| Crystal | Symmetry | Case | Functional | Result |
|---|---|---|---|---|
| trigonal ReNb3S4Se4 | P3m1 | at 4 GPa | DFT (LDA) | DOS within ~0.4 eV of E_F 0.693 states/eV per atom |
| C14 Fe2Sc | - | fixed TaFe2 cell | DFT (PBE) | DOS within ~0.4 eV of E_F 0.926 states/eV per atom; spin polarisation of the electronic states near the Fermi level 3.52 %; maximum atom-resolved spin moment 1.436 μ_B |